Simulation summary

Calculations on gaseous NiI(NH2)⁺ (doublet, rearranged, cation of: amidoiodonickel) with ωB97X-D3(BJ) (remark: a ground state's spin is unsure) yield a zero-point energy of 0.769 eV, a lowest harmonic wavenumber of 113 cm-1 and a highest harmonic wavenumber of 3596 cm-1. With RPBE//r2SCAN+rVV10, we obtain for the reaction In* + 3 F* + Ga(NMe2)3(g) → In vacancy + InF2(NMe2)(g) + GaF(NMe2)2(g) at a top In atom (originally bonded to 6 F) on InF3(01-12) (1.17 nm² cell) (remark: r2SCAN+rVV10 missed its lab check on which materials etch) an overall reaction energy per atom removed of 2.87 eV. Calculations on nitrogen adatom on fluorine-terminated silicon (100)-(2×1) with one fluorine atom on each dimer atom (areal density of adsorbates: 0.85 nm⁻²) with rev-vdW-DF2//r2SCAN+rVV10 (remark: not checked against measurements; the gap nearly closes, so it's sensitive to the cell and method; a bond of the surface opens) yield an adsorption energy (negative if bound) of -5.57 eV and an adsorption energy (against half a free N2 molecule) of -0.41 eV. With harmonic transition-state theory on r2SCAN+rVV10//rev-vdW-DF2, we obtain for surface decomposition of AlBrI3* to AlI3* + Br* on the Al termination of Al3Ti(110) (remark: the same calculation in rev-vdW-DF2 missed its lab check on barriers) a log10 of the forward rate constant in s⁻¹ (200 °C) of 2.5, a log10 of the forward rate constant in s⁻¹ (300 °C) of 4.3, a log10 of the forward rate constant in s⁻¹ (400 °C) of 5.5 and a log10 of the backward rate constant in s⁻¹ (300 °C, per site at unit coverages) of -4.5. Calculations on an isolated neutral Zn–Bi atom pair (lowest-energy electronic solution found) with scalar-relativistic r2SCAN yield a highest occupied orbital energy (1.4 Å apart) of -5.53 eV, a highest occupied orbital energy (1.5 Å apart) of -5.33 eV, a highest occupied orbital energy (1.6 Å apart) of -5.15 eV, a highest occupied orbital energy (1.8 Å apart) of -4.87 eV, a highest occupied orbital energy (2 Å apart) of -4.62 eV and a highest occupied orbital energy (2.2 Å apart) of -4.42 eV. Calculations on a C vacancy near the interface of SiO2 on 4H-SiC(1-100) (at a depth of 5.6 Å in the 4H-SiC from interface 1, site bound to 4 Si) with HSE06 (remark: one site in one model; this method missed its lab check) yield an isotropic Si-29 hyperfine coupling of the atom with the most spin (charge state -2) of -178.2 MHz. Calculations on gaseous HfCl3(NHtBu) (name: (tert-butylamido)trichlorohafnium) with ωB97X-D3(BJ) yield a zero-point energy of 3.866 eV. With HSE06, we obtain for C on Al's site next to a vacancy of Al in α-Al2O3 (space group R-3c) (charge +1, spin 3/2, about C1 symmetry, nucleus: C with 3 O at 1.28 to 1.29 Å, part of the defect, 6.51 Å from the atom with the most spin) (remark: a state with opposed spins is lower; the ground state is unsure) an isotropic ¹³C hyperfine coupling a of 0.01 MHz, an axial ¹³C hyperfine coupling b (A∥ = a + 2b) of 0.29 MHz and a net spin on the atom (in its Voronoi cell) of 0.000 electrons. Calculations on tricarbonyl(1,3-cyclohexadiene)ruthenium adsorbed on Si0.5Ge0.5(100)-(2×1), with one H on each dimer atom (intact molecule, surface coverage 0.82 nm^-2) with r2SCAN+rVV10 (remark: one random arrangement of the alloy) yield a shortest nonbonded distance from adsorbate O to surface Ge of 3.41 Å. With LDA, we obtain for polar Pca2₁ ZrO2 containing Ga on 6.25% of cation sites together with compensating O-site vacancies on 1.56% of O sites ((001) film, equibiaxial strain -2%, one SQS realization, cell contents Zr30Ga2O63) (remark: not checked against measurements) a mean static permittivity (at fixed strain) of 26.9, a static permittivity normal to the film (at fixed strain) of 35.0, a mean optical permittivity of 5.43, a static permittivity along the long axis a (at fixed strain) of 20.3, a static permittivity along b (at fixed strain) of 25.6 and a static permittivity along the polar axis c (at fixed strain) of 35.0. Calculations on O/Pt(111) (O coverage 2.1 atoms/nm², lowest-energy site) with rev-vdW-DF2 yield a height of O above the clean surface's top atoms of 1.19 Å, a distance from O to the nearest Pt of 2.05 Å and a Bader charge of O of -0.66 e. With ωB97M-V//ωB97X-D3(BJ), we obtain for the gas-phase dissociative ionization e⁻ + n-C3F7OCH3 → CF3CF2CF2OCH2⁺ + H + 2 e⁻ (parent molecule: heptafluoropropyl methyl ether) a thermochemical threshold energy at 0 K of 12.24 eV. Calculations on the reaction HCl* + O* → OH* + Cl* on Al/Rh-terminated RhAl(110) with harmonic transition-state theory on optB88-vdW//rev-vdW-DF2 (remark: the same calculation in rev-vdW-DF2 missed its lab check on barriers; no saddle, as the path falls straight to the products) yield a log10 of the forward rate constant in s⁻¹ (200 °C, per site at unit coverages) of 12.3, a log10 of the forward rate constant in s⁻¹ (300 °C, per site at unit coverages) of 12.2, a log10 of the forward rate constant in s⁻¹ (400 °C, per site at unit coverages) of 12.0 and a log10 of the backward rate constant in s⁻¹ (300 °C, per site at unit coverages) of 5.2. Calculations on Hf on In's site next to a vacancy of In in InGaZnO4 (space group P2/m) (Ga and Zn ordered in rows, charge -1, spin 1/2, on the In site with 6 O at a mean 2.19 Å and the In site with 6 O at a mean 2.19 Å, about C1 symmetry, nucleus: Zn with 5 O at 1.97 to 2.20 Å, 2.02 Å from the atom with the most spin) with HSE06 (remark: the isotropic part lacks core polarization) yield a principal ⁶⁷Zn hyperfine value (smallest in size) of -13.7 MHz, a principal ⁶⁷Zn hyperfine value (middle in size) of -19.4 MHz and a principal ⁶⁷Zn hyperfine value (largest in size) of -19.9 MHz. With r²SCAN, we obtain for bulk InP (F-43m) in which 3.12% of the indium sites are occupied by tin (impurity density 6.1×10²⁰ cm⁻³) (ordered neutral dopants, r2SCAN+rVV10 lattice parameters of the pristine host, spin-orbit coupling neglected) (remark: not checked against measurements) a Fermi level above the conduction band edge (undoped host with as many electrons in rigid bands) of 0.920 eV and a density of states at the Fermi level (undoped host with as many electrons in rigid bands) of 3.7e+21 per eV per cm³. With RPBE//rev-vdW-DF2, we obtain for C2H5* + O* -> C2H4* + OH* on W (110) (remark: not checked against measurements) a reaction energy (each species adsorbed separately) of 0.74 eV.